Calculated properties

Crystal; Case; Method; Bond length from Sn to the ligand's alcohol OH [Å]; Bond length from Sn to hydroxide [Å]; Shortest bond length from Sn to water [Å]; Longest bond length from Sn to water [Å]
aqueous [Sn(C2H8NO)(OH)(H2O)3]²⁺; "roughly square pyramidal, singlet, ligand bound by 1 alcohol OH, protonated at amine N and coordinated alcohol O; ligand, in any protonation state: ethanolamine"; B3LYP-D4/C-PCM with no outer waters; 2.444; 2.092; 2.415; 2.874